Within r²SCAN on r²SCAN+rVV10 geometries, 2H-stacked WSe2 (P63/mmc) in which rhenium substitutes for 4.17% of the tungsten atoms (impurity density 6.7×10²⁰ cm⁻³) (bulk layered crystal, periodic array of neutral dopants, at the undoped r2SCAN+rVV10 lattice, site symmetry mm2, no spin-orbit coupling) (remark: not checked against measurements; another form is close in energy, and other methods may prefer it) is found to have a theoretical VBM-referenced mean energy of the in-gap impurity band (IB) for majority spin of 0.86 eV, a theoretical in-gap impurity band minimum above the VBM (majority spin) of 0.65 eV, a theoretical majority-spin in-gap impurity band maximum above the valence band edge of 0.96 eV, an occupied fraction of the impurity-derived majority-spin gap states of 97 %, a dopant (Re) contribution to the spin-majority defect band in the gap of 32 % and a contribution of the atoms neighboring Re to the majority-spin in-gap impurity band of 14 %.
a 3C-SiC crystal (F-43m) with 1.8×10²¹ boron atoms per cubic centimeter incorporated on 3.7% of its carbon sites (periodic array of neutral dopants, at the undoped r2SCAN lattice, no spin-orbit coupling) was studied in r2SCAN (remark: not checked against measurements; its carriers are neither clearly free nor bound; the valence band edge is ill-defined), where its theoretical VBM-referenced mean energy of the in-gap impurity band (IB) for majority spin equals 0.15 eV, its theoretical in-gap impurity band minimum above the VBM (majority spin) equals 0.00 eV, its theoretical majority-spin in-gap impurity band maximum above the valence band edge equals 0.36 eV, its occupied fraction of the impurity-derived majority-spin gap states equals 86 %, its dopant (B) contribution to the spin-majority defect band in the gap equals 18 % and its contribution of the atoms neighboring B to the majority-spin in-gap impurity band equals 17 %.
Al-substituted 4H-SiC (P63mc, 2.08% of C atoms replaced, dopant density 1.0×10²¹ cm⁻³) (periodic array of neutral dopants, site beside 4 Si (hexagonal), at the undoped r2SCAN lattice, site symmetry 3m, no spin-orbit coupling) was studied in TASK on r²SCAN geometries (remark: not checked against measurements; another form is close in energy, and other methods may prefer it; the valence band edge is ill-defined), where its theoretical VBM-referenced mean energy of the in-gap impurity band (IB) for majority spin equals 0.90 eV, its theoretical in-gap impurity band minimum above the VBM (majority spin) equals 0.82 eV, its theoretical majority-spin in-gap impurity band maximum above the valence band edge equals 1.01 eV, its occupied fraction of the impurity-derived majority-spin gap states equals 100 %, its dopant (Al) contribution to the spin-majority defect band in the gap equals 19 % and its contribution of the atoms neighboring Al to the majority-spin in-gap impurity band equals 29 %.
monoclinic β-Ga2O3 (C2/m) with 2.5% of the Ga atoms replaced by Nb (9.5×10²⁰ cm⁻³) (periodic array of neutral dopants, site beside 6 O, at the undoped r2SCAN lattice, site symmetry m, no spin-orbit coupling) was studied in LAK on r²SCAN geometries (remark: not checked against measurements; dopant states pin the Fermi level, so the carrier count is an estimate), where its theoretical VBM-referenced mean energy of the in-gap impurity band (IB) for majority spin equals 3.07 eV, its theoretical in-gap impurity band minimum above the VBM (majority spin) equals 3.06 eV, its theoretical majority-spin in-gap impurity band maximum above the valence band edge equals 3.07 eV, its occupied fraction of the impurity-derived majority-spin gap states equals 100 %, its dopant (Nb) contribution to the spin-majority defect band in the gap equals 80 % and its contribution of the atoms neighboring Nb to the majority-spin in-gap impurity band equals 9 %.